Compound & System & Method & Remark & Result \\
\hline
freestanding (110)-oriented monoclinic Hf0.5Zr0.5O2 (P21/c) thin film with a thickness of 8 cation layers & ordered in alternate Hf and Zr planes, both in-plane lattice constants strained by -1.5%, zero adsorbate coverage & r2SCAN+rVV10 & not checked against measurements & spacing between cation layers 7 and 8 (counted from the face with the higher vacuum level) 1.314 Å \\
slab model of the orthorhombic Pca21 HfO2 (011) surface (free-standing, 8 cation layers) & bulk polarization along c, N in place of O on the positive termination and H⁺ bound to the negative one, 1 of each per 37 Å² cell & r2SCAN+rVV10 & not checked against measurements & spacing between cation layers 7 and 8 (counted from the polarization's positive face) 1.604 Å \\